Crystal & Symmetry & System & Theory & Remark & Result \\
\hline
TaGe & P213 & (210) surface & DFT (r2SCAN) & - & surface energy γ 2.08 J/m^2 \\
MgRuO$_4$ & No. 13 & interstitial sodium atom (Na$_{i}$) & DFT (r2SCAN) & with one Mg atom pushed out of its site & partial atomic volume of a single added Na atom 16.5 Å³ \\
Gd2Sn & P63/mmc & (10-12) surface & DFT (r2SCAN) & - & work function φ 3.47 eV \\
Ti3AgN & Pm-3m & - & DFT (r2SCAN) & - & density ρ 6.24 g cm⁻³; signed distance to the hull of all other phases (positive above) 30 meV atom⁻¹; atomization energy per atom 5.21 eV/atom; density of states at the Fermi energy 0.49 per eV per atom \\